DFT (PBE) run on InGaPAs in Cm, #8, -3% biaxial strain in the (001) plane (remark: doubtful: the gap is so narrow that the bands may be inverted) finished: conduction-band effective mass = 0.03 mₑ